First-principles data

O-vacancy defect in a-In-Sn-Zn-O of metal composition In:Sn:Zn = 1:1:1 (atomic), sample size 20 (sites that can act as electron traps), Fermi level at E_C by HSE06 (relaxed in HSE06) (remark: a learned potential made the glass; not checked against measurements) => percentage of sites whose stable charge state is +2 75 %, percentage of sites whose stable charge state is 0 25 %